First-principles data

PuCa2Tl2O6 in C2/m by DFT-r2SCAN → atomic volume 17.9 Å³ per atom
NbScP in Pnma by DFT-r2SCAN → average Bader volume of Sc 11.2 Å3, average Bader volume of Nb 18.1 Å3, average Bader volume of P 21.9 Å3